Compound, Functional, Remark, "Adatom adsorption energy, E_ads = E(slab+atom) − E(slab) − E(atom) [eV]"
W/Cu(111) (single adatom), PBEsol, the same calculation in r2SCAN+rVV10 missed its lab check on metal adatoms, -3.582